{"compound": "single gas-phase pair of neutral Y and Zr atoms", "system": "in the lowest electronic state located", "method": "scalar-relativistic r²SCAN", "E_HOMO at R = 0.3 Å [eV]": -4.25, "E_HOMO at R = 0.35 Å [eV]": -1.02, "E_HOMO at R = 0.4 Å [eV]": -2.86, "E_HOMO at R = 0.45 Å [eV]": -5.07, "E_HOMO at R = 0.5 Å [eV]": -5.49, "E_HOMO at R = 0.6 Å [eV]": -4.92}
{"compound": "an isolated pair of neutral Ti and Bi atoms", "system": "lowest electronic state found", "method": "scalar-relativistic r²SCAN", "E_HOMO at R = 0.3 Å [eV]": -2.16, "E_HOMO at R = 0.35 Å [eV]": -2.11, "E_HOMO at R = 0.4 Å [eV]": -3.78, "E_HOMO at R = 0.45 Å [eV]": -4.07, "E_HOMO at R = 0.5 Å [eV]": -4.23, "E_HOMO at R = 0.6 Å [eV]": -3.73}
{"compound": "an isolated pair of neutral Cl and Pt atoms", "system": "lowest electronic state found", "method": "scalar-relativistic r²SCAN", "E_HOMO at R = 0.7 Å [eV]": -3.19, "E_HOMO at R = 0.8 Å [eV]": -5.90, "E_HOMO at R = 0.9 Å [eV]": -6.30, "E_HOMO at R = 1 Å [eV]": -5.80, "E_HOMO at R = 1.1 Å [eV]": -5.40, "E_HOMO at R = 1.2 Å [eV]": -5.19}
{"compound": "single gas-phase pair of neutral Rb and Ru atoms", "system": "in the lowest electronic state located", "method": "scalar-relativistic r²SCAN", "E_HOMO at R = 0.7 Å [eV]": -3.50, "E_HOMO at R = 0.8 Å [eV]": -4.17, "E_HOMO at R = 0.9 Å [eV]": -5.07, "E_HOMO at R = 1 Å [eV]": -5.67, "E_HOMO at R = 1.1 Å [eV]": -5.37, "E_HOMO at R = 1.2 Å [eV]": -5.03}
{"compound": "single gas-phase pair of neutral Pd and Sb atoms", "system": "in the lowest electronic state located", "method": "scalar-relativistic r²SCAN", "E_HOMO at R = 0.8 Å [eV]": -5.13, "E_HOMO at R = 0.9 Å [eV]": -6.05, "E_HOMO at R = 1 Å [eV]": -6.17, "E_HOMO at R = 1.1 Å [eV]": -5.26, "E_HOMO at R = 1.2 Å [eV]": -4.54, "E_HOMO at R = 1.3 Å [eV]": -5.00}
{"compound": "single gas-phase pair of neutral Al and As atoms", "system": "in the lowest electronic state located", "method": "scalar-relativistic r²SCAN", "E_HOMO at R = 1.1 Å [eV]": -7.00, "E_HOMO at R = 1.2 Å [eV]": -7.06, "E_HOMO at R = 1.3 Å [eV]": -7.03, "E_HOMO at R = 1.4 Å [eV]": -6.68, "E_HOMO at R = 1.5 Å [eV]": -6.37, "E_HOMO at R = 1.6 Å [eV]": -6.10}
{"compound": "an isolated pair of neutral Y and Ir atoms", "system": "lowest electronic state found", "method": "scalar-relativistic r²SCAN", "E_HOMO at R = 1.4 Å [eV]": -3.34, "E_HOMO at R = 1.5 Å [eV]": -3.45, "E_HOMO at R = 1.6 Å [eV]": -3.61, "E_HOMO at R = 1.8 Å [eV]": -4.02, "E_HOMO at R = 2 Å [eV]": -4.26}
{"compound": "an isolated pair of neutral Zr and Tc atoms", "system": "lowest electronic state found", "method": "scalar-relativistic r²SCAN", "E_HOMO at R = 1.3 Å [eV]": -2.91, "E_HOMO at R = 1.4 Å [eV]": -3.03, "E_HOMO at R = 1.5 Å [eV]": -3.20, "E_HOMO at R = 1.6 Å [eV]": -3.39, "E_HOMO at R = 1.8 Å [eV]": -3.71, "E_HOMO at R = 2 Å [eV]": -4.17}
{"compound": "single gas-phase pair of neutral Ca and Cs atoms", "system": "in the lowest electronic state located", "method": "scalar-relativistic r²SCAN", "E_HOMO at R = 0.25 Å [eV]": -4.63, "E_HOMO at R = 0.3 Å [eV]": -5.27, "E_HOMO at R = 0.35 Å [eV]": -4.51, "E_HOMO at R = 0.4 Å [eV]": -4.78, "E_HOMO at R = 0.45 Å [eV]": -4.33, "E_HOMO at R = 0.5 Å [eV]": -3.76}
{"compound": "single gas-phase pair of neutral Ga and Zr atoms", "system": "in the lowest electronic state located", "method": "scalar-relativistic r²SCAN", "E_HOMO at R = 0.7 Å [eV]": -3.32, "E_HOMO at R = 0.8 Å [eV]": -3.42, "E_HOMO at R = 0.9 Å [eV]": -3.52, "E_HOMO at R = 1 Å [eV]": -3.64, "E_HOMO at R = 1.1 Å [eV]": -4.15, "E_HOMO at R = 1.2 Å [eV]": -3.92}
{"compound": "an isolated pair of neutral F and Hf atoms", "system": "lowest electronic state found", "method": "scalar-relativistic r²SCAN", "E_HOMO at R = 1.1 Å [eV]": -3.55, "E_HOMO at R = 1.2 Å [eV]": -3.33, "E_HOMO at R = 1.3 Å [eV]": -3.31, "E_HOMO at R = 1.4 Å [eV]": -3.40, "E_HOMO at R = 1.5 Å [eV]": -3.56, "E_HOMO at R = 1.6 Å [eV]": -3.75}
{"compound": "single gas-phase pair of neutral Xe and Hg atoms", "system": "in the lowest electronic state located", "method": "scalar-relativistic r²SCAN", "E_HOMO at R = 1.5 Å [eV]": -3.64, "E_HOMO at R = 1.6 Å [eV]": -3.73, "E_HOMO at R = 1.8 Å [eV]": -3.95, "E_HOMO at R = 2 Å [eV]": -4.28, "E_HOMO at R = 2.2 Å [eV]": -4.70, "E_HOMO at R = 2.4 Å [eV]": -5.14}
{"compound": "single gas-phase pair of neutral As and I atoms", "system": "in the lowest electronic state located", "method": "scalar-relativistic r²SCAN", "E_HOMO at R = 0.3 Å [eV]": -2.97, "E_HOMO at R = 0.35 Å [eV]": -1.97, "E_HOMO at R = 0.4 Å [eV]": -1.38, "E_HOMO at R = 0.45 Å [eV]": -3.16, "E_HOMO at R = 0.5 Å [eV]": -2.43, "E_HOMO at R = 0.6 Å [eV]": -3.22}
{"compound": "an isolated pair of neutral Sc and Ag atoms", "system": "lowest electronic state found", "method": "scalar-relativistic r²SCAN", "E_HOMO at R = 0.6 Å [eV]": -3.32, "E_HOMO at R = 0.7 Å [eV]": -3.68, "E_HOMO at R = 0.8 Å [eV]": -3.76, "E_HOMO at R = 0.9 Å [eV]": -3.89, "E_HOMO at R = 1 Å [eV]": -3.95, "E_HOMO at R = 1.1 Å [eV]": -3.92}
{"compound": "single gas-phase pair of neutral F and Bi atoms", "system": "in the lowest electronic state located", "method": "scalar-relativistic r²SCAN", "E_HOMO at R = 0.6 Å [eV]": -3.61, "E_HOMO at R = 0.7 Å [eV]": -4.38, "E_HOMO at R = 0.8 Å [eV]": -4.39, "E_HOMO at R = 0.9 Å [eV]": -4.03, "E_HOMO at R = 1 Å [eV]": -3.97, "E_HOMO at R = 1.1 Å [eV]": -4.64}
{"compound": "single gas-phase pair of neutral Na and La atoms", "system": "in the lowest electronic state located", "method": "scalar-relativistic r²SCAN", "E_HOMO at R = 1.1 Å [eV]": -2.66, "E_HOMO at R = 1.2 Å [eV]": -3.56, "E_HOMO at R = 1.3 Å [eV]": -3.33, "E_HOMO at R = 1.4 Å [eV]": -3.13, "E_HOMO at R = 1.5 Å [eV]": -3.11, "E_HOMO at R = 1.6 Å [eV]": -3.17}